Computed values

Co₃Pd (P6₃/mmc) by r2SCAN -> total magnetic moment per atom 1.49 μB per atom
Fe₄Co₃ (R-3m), (0001) facet, thickness t = 17.0 Å by r²SCAN+rVV10 -> total magnetic moment per atom 2.43 μB per atom
U₃O₈ (Cmmm), (100) facet, thickness t = 3.5 Å by HSE12 -> total magnetic moment per atom 0.18 μB per atom
AgMnSe₂ (R3m), (11-20) facet, thickness t = 5.5 Å by PBEsol (remark: not the ground state) -> total magnetic moment per atom 1.00 μB per atom
HfCrN (P4/nmm), (100) facet, thickness t = 7.7 Å by r2SCAN (remark: doubtful) -> total magnetic moment per atom 0.29 μB per atom
CoPt, (10-10)-oriented film, thickness ~9 Å, Ni replacing the outermost Pt atoms by HSE06 -> total magnetic moment per atom 1.27 μB per atom
YMn₂GeSi (I4mm), (100) facet, thickness t = 5.8 Å by r2SCAN -> total magnetic moment per atom 1.30 μB per atom
MnSbTe (P2₁/c), (001) facet, thickness t = 11.8 Å by BEEF-vdW -> total magnetic moment per atom 0.58 μB per atom
FeRh2Al8, (001) film, about 11 Å thick (on the ordered crystal's own axes), with Ga for the outermost Al by PBEsol -> total magnetic moment per atom 0.06 μB per atom
RuIr₂Co, (100)-oriented film, thickness ≈ 8 Å, indexed as {110} in the underlying tetragonal cell, Pt substituted for the outermost Ru by HSE06 -> total magnetic moment per atom 0.85 μB per atom
Co₃NiO₈ (R-3m) by r2SCAN -> total magnetic moment per atom 0.25 μB per atom
Cr2FeAl (F-43m) by PBEsol+SOC (remark: doubtful) -> total magnetic moment per atom 0.26 μB per atom
FeTeO₃F (P2₁/c), (001) facet, thickness t = 12.3 Å by r²SCAN+rVV10 (remark: not the ground state) -> total magnetic moment per atom 0.83 μB per atom
Ce₄Pd₈CuPtGa₆ (I-42m) by MS0 (remark: doubtful: the cells may be in different spin or electronic states, so their differences needn't come from the stated change) -> total magnetic moment per atom 0.21 μB per atom
CrMnRuSb (F-43m) by PBEsol (remark: doubtful) -> total magnetic moment per atom 0.50 μB per atom
Ca₄MgCo₃S₈ (Fmm2) by HSE06 -> total magnetic moment per atom 0.44 μB per atom
CeRhPb (P-62m), (10-10) facet, thickness t = 13.1 Å by PBEsol -> total magnetic moment per atom 0.09 μB per atom
ScTi₂Co₃ (P4/mmm) by vdW-DF2 -> total magnetic moment per atom 0.31 μB per atom
Pt₅Ni (Cmmm), (010) facet, thickness t = 17.4 Å by PBEsol -> total magnetic moment per atom 0.24 μB per atom
UPt (Cmcm) by PBEsol (remark: doubtful: this method may have relaxed the cell to another structure than the given one) -> total magnetic moment per atom 0.46 μB per atom; vs experiment: saturation moment per atom 0.113 μB (CrB type)
CsMnInCl₆ (P312), (11-20) facet, thickness t = 9.8 Å by optB88-vdW -> total magnetic moment per atom 0.56 μB per atom
Mn₂Pt₆Ni (Fmmm) by PBEsol (remark: not the ground state) -> total magnetic moment per atom 0.92 μB per atom
Mn2CoNi (I-4m2), (100) surface, 3.5 Å film by r2SCAN -> total magnetic moment per atom 2.82 μB per atom
Rb₂PuCl₆ (P-3m1), (10-10) facet, thickness t = 12.5 Å by HSE06 -> total magnetic moment per atom 0.44 μB per atom